Calculated properties

We ran TPSS on Cs2LiMnCl6 [No. 225] and found that its magnetic moment per atom is 0.40 μB per atom.
We ran r²SCAN on Ca2MnO3 [No. 71] (+2.4% uniaxial strain parallel to [010]) and found that its magnetic moment per atom is 0.00 μB per atom.